DFT results

Ba5SSe4 (space group #71) by hybrid DFT (HSE06) => ΔH_f -2.30 eV/atom